Simulation summary

| formula | case | functional | remark | result |
|---|---|---|---|---|
| initially clean Mo(100) surface with N at a coverage of 2.5 × 10¹⁴ cm⁻² | recoil ejection of Mo from the surface, kick along the outward normal to the Mo atom, which has 9 Mo-Mo and 2 Mo-N bonds to the surface and lies 0.47 Å below the highest atom, 0.79 nm² cell at 0 K | RPBE on r2SCAN geometries | the same calculation in r2SCAN missed its lab check on differences between elements' cohesive energies | unrelaxed removal energy of neutral Mo (all atoms fixed) 6.56 eV |
| HfO2(-111) (monoclinic), bare then modified, O ⟶ 2 F at 10.7 nm⁻² | recoil ejection of HfF5 from the surface, kick along the outward normal to the group HfF5 as a whole with ligands that it shared with its neighbours, which has 2 Hf-F and 3 F-Hf bonds to the surface and whose Hf lies 1.89 Å below the highest atom, 1.31 nm² cell at 0 K | HSE06 on r2SCAN geometries | not checked against measurements | energy cost of removing a neutral HfF5 group with both fragment and surface held rigid 13.95 eV |
| pristine Ge(100) in the p(2×2) asymmetric-dimer structure | recoil ejection of Ge from the surface, kick 50° from the outward normal at a random open azimuth to the Ge atom, which has 3 Ge-Ge bonds to the surface and is outermost, 1.28 nm² cell at 0 K | HSE06 on r2SCAN geometries | the same calculation in r2SCAN missed its lab check on differences between elements' cohesive energies | unrelaxed removal energy of neutral Ge (all atoms fixed) 5.24 eV |
| Si0.5Ge0.5(100)-(2×1) fully H-terminated on the dimers, with 0.8 F per nm² on former H sites | recoil ejection of SiF from the surface, kick along the outward normal to the group SiF as a whole, which has 2 Si-Si and 1 Si-Ge bonds to the surface and whose Si lies 1.57 Å below the highest atom, 1.22 nm² cell at 0 K | r²SCAN | not checked against measurements | energy cost of removing a neutral SiF group with both fragment and surface held rigid 6.26 eV |
| HCl-treated Si(110) (starting termination of one H per top Si, uptake of 3.2 HCl per nm²) | recoil ejection of Cl from the surface, kick along the outward normal to the Cl atom, which has 1 Cl-Si bond to the surface and is outermost, 1.25 nm² cell at 0 K | HSE06 on r2SCAN geometries | the same calculation in r2SCAN missed its lab check on differences between elements' cohesive energies | unrelaxed removal energy of neutral Cl (all atoms fixed) 4.49 eV |
| initially bare Al(111), then modified (added H: 1.2 per nm²) | recoil ejection of AlH from the surface, kick along the outward normal to the group AlH as a whole, which has 9 Al-Al and 2 H-Al bonds to the surface and whose Al lies 0.86 Å below the highest atom, 0.83 nm² cell at 0 K | PBEsol on r2SCAN geometries | the same calculation in r2SCAN missed its lab check on differences between elements' cohesive energies | energy cost of removing a neutral AlH group with both fragment and surface held rigid 3.73 eV |
| clean TiN(100) after replacing N with 3 Cl at 2.8 nm⁻² | recoil ejection of N from the surface, kick along the outward normal to the N atom, which has 4 N-Ti bonds to the surface and lies 2.65 Å below the highest atom, 0.71 nm² cell at 0 K | RPBE on r2SCAN geometries | not checked against measurements | unrelaxed removal energy of neutral N (all atoms fixed) 7.72 eV |
| initially bare Cu(111), then modified (added N: 13.7 per nm²) | recoil ejection of N from the surface, kick along the outward normal to the N atom, which has 4 N-Cu bonds to the surface and is outermost, 0.66 nm² cell at 0 K | RPBE on r2SCAN geometries | the same calculation in r2SCAN missed its lab check on differences between elements' cohesive energies | unrelaxed removal energy of neutral N (all atoms fixed) 5.16 eV |
| a-Si3N4 with NH2 and NH (reconstructed) + 1.7 HF nm⁻² | recoil ejection of Si(NH2)2 from the surface, kick along the outward normal to the group Si(NH2)2 as a whole, which has 2 Si-N bonds to the surface and whose Si lies 1.98 Å below the highest atom, 1.16 nm² cell at 0 K | r²SCAN | not checked against measurements; a learned potential made the glass | energy cost of removing a neutral Si(NH2)2 group with both fragment and surface held rigid 8.83 eV |
| hydroxylated MgO(111), with 13.1 bridging OH per nm² | recoil ejection of OH from the surface, kick along the outward normal to the group OH as a whole, which has 3 O-Mg bonds to the surface and whose O lies 0.96 Å below the highest atom, 0.91 nm² cell at 0 K | RPBE on r2SCAN geometries | not checked against measurements | energy cost of removing a neutral OH group with both fragment and surface held rigid 5.23 eV |
| bare amorphous InGaZnO4 | recoil ejection of Ga from the surface, kick along the outward normal to the Ga atom, which has 4 Ga-O bonds to the surface and lies 1.28 Å below the highest atom, 1.16 nm² cell at 0 K | HSE06 on r2SCAN geometries | not checked against measurements; a learned potential made the glass | unrelaxed removal energy of neutral Ga (all atoms fixed) 12.18 eV |